First-principles data

When the reaction SiCl4(g) + H* → SiCl3* + HCl(g) (exchange with a surface group; the two bonds swap partners) at a surface Si atom on H-terminated Si(111) (simulation box cross-sectional area: 1.15 nm2) is calculated with rev-vdW-DF2//r²SCAN+rVV10 (remark: not checked against measurements), the adsorption energy E_ads of the reactant (negative = exothermic) is -0.31 eV, the energy of the separated products relative to the separated reactants is 0.39 eV, the net energy change for adsorption plus surface reaction, starting from separated reactants and excluding product desorption is 0.18 eV and the desorption energy of the gas-phase product is 0.21 eV.